First-principles data

* Mo2GeAs (P-6m2): r2SCAN meta-GGA net magnetic moment μ 0.00 μB per atom
* SrPbAl₄O₈ (Pm, No. 6), temperature: 300: Boltzmann equation in PET-MAD, on a structure that the potential relaxed and DFT didn't direction-averaged lattice thermal conductivity at 300 K from the phonon BTE with a machine-learning interatomic potential 1.88 W m⁻¹ K⁻¹, BTE-calculated κ$_{latt}$ in the direction of easiest heat flow at 300 K (ML interatomic potential) 2.10 W m⁻¹ K⁻¹, lattice thermal conductivity along the least conductive direction at 300 K (BTE, machine-learned potential) 1.58 W m⁻¹ K⁻¹, ratio of maximum to minimum directional lattice thermal conductivity at 300 K from the Boltzmann transport equation with a machine learning interatomic potential 1.33, Tr(κ$_{L}$)/3 of the isotope-pure crystal at 300 K from the phonon Boltzmann equation with an ML interatomic potential 1.88 W m⁻¹ K⁻¹, phonon ⟨Γ/ω⟩ at 300 K (MLIP, BTE) 3.08 %
* Zr2TiN4 (Fd-3m): r2SCAN meta-GGA formation energy from the elements -1.63 eV/atom
* Be$_{4}$WO$_{7}$ (F$\bar{4}$3m, No. 216): r2SCAN meta-GGA bulk modulus B$_{0}$ 214 GPa